{"compound": "tetragonal SnNiPF", "space_group": "P4/mmm", "system": "at 8 GPa", "method": "LDA", "volume per atom [Å³/atom]": 14.7}